| Compound | Symmetry | Functional | Remark | Energy of mixing ΔE_mix (reference states: RaMgPH and RaMgSbH, both in space group P3m1) [meV/atom] |
|---|---|---|---|---|
| trigonal Ra4Mg4Sb3PH4 | P3m1 | SCAN0 | doubtful: it includes the strain energy of another functional's geometry | 5.567 |